CaGa₂Sn [#62], point defect Ge_{Sn}, 1 in every 8 substituted
functional: HISS
mean density of states in a window of roughly ±0.4 eV centred on EF: 0.174 states/eV per atom

Na₂Nb₂Se₃S [#156], (112̄0) facet, d_slab = 7.0 Å
functional: HISS
remark: doubtful: it includes the strain energy of another functional's geometry
E_surf: 1.07 J m-2

Cd₂ZnSe₃ [#156]
functional: HSE06
V/N: 27.0 Å^3/atom

Ta2MoCo5 [Pmmm]
functional: r2SCAN
V/N: 12.5 Å^3/atom

Na₂LiIrCl₆ [#146], point defect Cd_{Na} (site 1 of 2), 1 in every 8 substituted
functional: r2SCAN
lattice parameter a: 6.459 Å
lattice constant c: 19.67 Å
average distance from the dopant site to its 6 nearest neighbors: 2.769 Å
atomic volume change ΔΩ/Ω0: -0.042 %

Ba₂IrBiN [#123], point defect Pt_{Ir}, 1 in every 6 substituted
functional: PBEsol
mean density of states in a window of roughly ±0.4 eV centred on EF: 0.407 states/eV per atom

BaCuSn [#129], (100) facet, d_slab = 11.7 Å
functional: PET-OMAD-S (machine-learned potential)
E_surf: 0.57 J m-2

LaPt₄Ag [#216], point defect In_{Ag}, 1 in every 8 substituted
functional: PBEsol
substitution energy: -0.97 eV